r2SCAN+rVV10 predicts that a surface Mo atom (bonded to 10 Mo, and to 2 C and Co of the adsorbate; 0.2 Å above the adsorbate-free surface's top heavy atom) beside intact adsorbed CoCp2 on bare Mo(110) (coverage 0.89 per nm²) (remark: partly dissociated, with a bond stretched by over 18%) has a Mo-Mo bond length (min) of 2.68 Å, a max. Mo-Mo bond distance of 3.20 Å, a shortest Mo–C bond length to the adsorbate of 2.24 Å, a Mo-C bond length to adsorbate (max) of 2.43 Å and a r(Mo_surf–Co_ads) of 3.02 Å.